HSE06 run on non-crystalline ZrO₂, Au-on-Zr substitution (Au_Zr), averaged over sites (remark: this method missed its lab check; a learned potential made the glass) finished: vertical level above valence band (charge 0 to -1) = 2.42 eV, vertical level below conduction band (charge 0 to -1) = 2.79 eV, vertical level above valence band (charge -1 to -2) = 4.45 eV, vertical level below conduction band (charge -1 to -2) = 0.76 eV, vertical level above valence band (charge -2 to -1) = 1.47 eV, vertical level below conduction band (charge -2 to -1) = 3.73 eV
r2SCAN+rVV10 run on non-crystalline Al₂₁.₄Si₁₂.₄Y₃.₈O₆₂.₅ (remark: a learned potential made the glass; this method failed its lab check; its conductivities tend to be low) finished: Allen-Feldman thermal conductivity at 300 K = 1.09 W/(m K), thermal diffusivity at 300 K = 0.507 mm²/s
r2SCAN+rVV10 run on non-crystalline Hf₃₂Mg₂O₆₆ (remark: a learned potential made the glass) finished: density = 9.277 g/cm³, Young's modulus = 153.988 GPa, mean coordination of the cations = 6.333, mean bond length = 2.100 Å, formation energy = -3.699 eV/atom
r2SCAN+rVV10 run on amorphous Sn57Ga23Ge20 oxide (remark: a learned potential made the glass) finished: mean Born charge (Ga) = 3.12 e, mean Born charge (Ge) = 3.59 e, mean Born charge (O) = -1.99 e, mean Born charge (Sn) = 4.06 e